Simulation summary

| Crystal | Space group | Theory | Formation energy [eV/atom] |
|---|---|---|---|
| AgGaGeO4 | R3c | r2SCAN meta-GGA | -1.48 |